Simulation summary

At the rev-vdW-DF2 level, rock-salt TiC (Fm-3m) (-1.2% biaxial strain in the (001) plane) shows a DOS within ~0.2 eV of EF of 0.148 states/eV per atom, an isotropically averaged Drude plasma energy of 3.606 eV, a Drude plasma frequency for light polarized in the basal plane of 3.611 eV, a c-axis Drude plasma frequency of 3.597 eV, an orientationally averaged ρλ figure of merit of 23.14 10⁻¹⁶ Ω m² and a ρλ figure of merit for basal-plane transport of 23.26 10⁻¹⁶ Ω m².
At the PW91 level, Y2B (R-3m) shows a DOS within ~0.2 eV of EF of 1.744 states/eV per atom and an average band velocity magnitude at EF of 1.670 10⁵ m/s.
According to DFT-r2SCAN, Ta3Sn (Pm-3n) has a DOS within ~0.2 eV of EF of 1.014 states/eV per atom.
At the PBE+SOC level, NbGeSb (P4/nmm) shows a DOS within ~0.2 eV of EF of 0.250 states/eV per atom.
At the DFT (LDA) level, V (Im-3m) shows a DOS within ~0.2 eV of EF of 1.676 states/eV per atom, an average band velocity magnitude at EF of 4.204 10⁵ m/s, a Voigt–Reuss–Hill shear modulus of 31.36 GPa, an E_VRH of 89.56 GPa, an elastic stiffness constant C11 of 308.3 GPa and an elastic stiffness constant C12 of 156.9 GPa. As measured, it has a shear modulus of 46.4 GPa, a Young's modulus of 125 GPa, a C11 of 230.42 GPa (cubic, single crystal, 150 K) and a C12 of 118.7 GPa (cubic, single crystal, 300 K).
At the DFT-r2SCAN level, TaNbSi (tantalum niobium silicide) (P3m1) shows a DOS within ~0.2 eV of EF of 0.427 states/eV per atom, an average band velocity magnitude at EF of 5.408 10⁵ m/s, a Voigt–Reuss–Hill shear modulus of 40.95 GPa, an E_VRH of 113.5 GPa, an elastic stiffness constant C11 of 215.1 GPa and an elastic stiffness constant C12 of 119.1 GPa.
At the DFT-r2SCAN level, Nb2Mo intermetallic (P-3m1) shows a DOS within ~0.2 eV of EF of 0.872 states/eV per atom, an average band velocity magnitude at EF of 5.602 10⁵ m/s, a Voigt–Reuss–Hill shear modulus of 54.61 GPa, an E_VRH of 150.2 GPa, an elastic stiffness constant C11 of 282.4 GPa and an elastic stiffness constant C12 of 161.2 GPa.
At the AM05 level, B2 ZrRu (Pm-3m) shows a DOS within ~0.2 eV of EF of 0.303 states/eV per atom and an average band velocity magnitude at EF of 6.975 10⁵ m/s.
At the DFT (LDA) level, TiTa3 intermetallic (Cmmm) (constrained to the TiMo3 lattice) shows a DOS within ~0.2 eV of EF of 1.427 states/eV per atom and an average band velocity magnitude at EF of 3.949 10⁵ m/s.
According to DFT-PBEsol, MoHfC2 (molybdenum hafnium carbide) (P-3m1) (constrained to the MoVC2 lattice) has a DOS within ~0.2 eV of EF of 0.646 states/eV per atom and an average band velocity magnitude at EF of 3.239 10⁵ m/s.
According to DFT-PBEsol, fcc calcium has a DOS within ~0.2 eV of EF of 1.245 states/eV per atom, an average band velocity magnitude at EF of 3.530 10⁵ m/s, an isotropically averaged Drude plasma energy of 4.112 eV and an orientationally averaged ρλ figure of merit of 11.84 10⁻¹⁶ Ω m².
At the DFT-r2SCAN level, TiTaSi2 (titanium tantalum silicide) (P4/mmm) (constrained to the TiTaAl2 lattice) shows a DOS within ~0.2 eV of EF of 0.590 states/eV per atom, an isotropically averaged Drude plasma energy of 5.863 eV, a Drude plasma frequency for light polarized in the basal plane of 5.985 eV, a c-axis Drude plasma frequency of 5.612 eV, an orientationally averaged ρλ figure of merit of 9.362 10⁻¹⁶ Ω m² and a ρλ figure of merit for basal-plane transport of 9.165 10⁻¹⁶ Ω m².
At the DFT (LDA) level, Ge2SiC (P-4m2) (-3% axial strain in the [001] direction) shows a DOS within ~0.2 eV of EF of 0.053 states/eV per atom.
According to DFT-PBE, RuIrPtCu intermetallic (P3m1) has a DOS within ~0.2 eV of EF of 0.996 states/eV per atom and an average band velocity magnitude at EF of 4.131 10⁵ m/s.
At the DFT-PBEsol level, Pt2Al3 intermetallic (P-3m1) shows a DOS within ~0.2 eV of EF of 0.173 states/eV per atom, an isotropically averaged Drude plasma energy of 5.425 eV, a Drude plasma frequency for light polarized in the basal plane of 5.903 eV, a c-axis Drude plasma frequency of 4.313 eV, an orientationally averaged ρλ figure of merit of 17.17 10⁻¹⁶ Ω m² and a ρλ figure of merit for basal-plane transport of 14.48 10⁻¹⁶ Ω m².
At the DFT-r2SCAN level, palladium ((001)-plane biaxial strain: -1%) shows a DOS within ~0.2 eV of EF of 2.027 states/eV per atom, an average band velocity magnitude at EF of 2.945 10⁵ m/s, an isotropically averaged Drude plasma energy of 7.359 eV, a Drude plasma frequency for light polarized in the basal plane of 7.368 eV, a c-axis Drude plasma frequency of 7.342 eV and an orientationally averaged ρλ figure of merit of 4.316 10⁻¹⁶ Ω m². Experimentally, unstrained Pd (Fm-3m) has a plasma energy of 6.5 eV (crystalline, Drude range up to 0.16 eV, damping 0.16 eV, optical) and a plasma energy of 6.5 eV (crystalline, Drude fit).